DFT results

Compound	System	Theory	WBI of the Al–N bond to the leaving group	IAO-derived charge of the aluminum center [e]	IAO atomic charge on the departing N atom [e]
transition state 2 of the aqueous-phase AlCl2(H2O)-NH2 + HCl reaction (Al–N scission, cluster model of AlN)	3 further explicit waters, etchant at 1 mol/L, its parts already together, a path on which the metal first binds the new group; at this point: Al-N breaks and H transfer	ωB97M-V/SMD//B3LYP-D4	0.11	1.06	-0.83
Al-N bond oxidation intermediate of AlCl2(H2O)-NH2 (cluster model of AlN) with H2O2 in aqueous solution	3 further explicit waters, etchant at 1 mol/L, multistep oxidation; at this point: with the bond whole and a new group other than water on the metal	ωB97M-V/SMD//B3LYP-D4	0.37	1.19	-0.80